First-principles data

formula & symmetry & theory & m$_e$* [m0] \\
\hline
NaAcPb2S4 & I4/mmm & PBEsol & 0.16 \\